DFT results

## Ti₄MnMoNi₂ (P4/mmm, No. 123)
HSE results
density of states within about 0.2 eV of the Fermi level: 0.357 states/eV per atom

## TiO₂ (P6₃/mmc, No. 194), under an applied pressure of 2 GPa
GFN1-xTB (tight binding) results
calculated smallest direct gap: 3.220 eV
measured: TiO2 (anatase, I41/amd) at ambient pressure: smallest direct gap = 3.5 eV

## KAgTlAlS₄ (I4̄, No. 82)
PET-OMat-S (machine-learned potential) results
formation energy: -0.64 eV/atom

## Fe₃Co₃Pt₂ (Fmmm, No. 69), biaxially strained by -0.75% in the (010) plane
r²SCAN results
remark: doubtful: it relaxed to a cell whose proportions differ from the given one's by over 8%
density of states within about 0.2 eV of the Fermi level: 0.642 states/eV per atom
spin polarisation near the Fermi level: -61.38 %
largest spin moment on one atom: 3.215 μB
energy relative to the unstrained cell: 1.156 meV/atom
mean in-plane stress, positive in tension: -2.122 GPa